Calculated properties

With HSE06, we obtain for BiHgBaNa (F-43m) a calculated band gap of 1.1 eV.
Calculations on Cs$_{4}$Te$_{2}$Se$_{3}$S (Pm) with r2SCAN+rVV10 yield a calculated band gap of 1.3 eV.
Calculations on AlBe$_{2}$NaO$_{4}$ (R-3m) with HSE06 yield a calculated band gap of 7.5 eV.
With HSEsol, we obtain for BaScHfSbS6 (Pc) a calculated band gap of 2.1 eV.
Calculations on tungsten oxytetrachloride (I4) with HSE06 yield a calculated band gap of 2.9 eV.
With DD-r2SCANH with spin-orbit coupling, we obtain for K5Re(CN)6 (C2/m) a calculated band gap of 5.4 eV.
With r²SCAN, we obtain for Zr$_{3}$YN$_{4}$ (Pm-3m) a calculated band gap of 0.0 eV.
Calculations on BiMgO(BO3) (Pnma) with HSE06 yield a calculated band gap of 4.7 eV.
Calculations on Pd$_{3}$K$_{4}$Cs$_{2}$C$_{6}$ (P31m) with r²SCAN yield a calculated band gap of 1.7 eV.
Calculations on TaAlZn$_{2}$N$_{4}$ (Pna2$_{1}$) with HSE06 yield a calculated band gap of 4.0 eV.
With DD-RSH-CAM with spin-orbit coupling, we obtain for BiAuO2 (P21/m) a calculated band gap of 2.1 eV.
With r2SCANh, we obtain for CdGaAlSiAs4 (I-4) a calculated band gap of 1.9 eV.
With HSE06, we obtain for Ba2InSb3Te (Cm) a calculated band gap of 0.5 eV.
Calculations on AlZnAsSe (P-3m1) with HSE06 yield a calculated band gap of 0.2 eV.
With DD-r2SCANH with spin-orbit coupling, we obtain for Mg$_{2}$Ba$_{4}$B$_{3}$C$_{9}$O$_{15}$N$_{9}$ (R3) a calculated band gap of 7.4 eV.
Calculations on TiVSi4 (F222) with PBEsol yield a calculated band gap of 0.0 eV.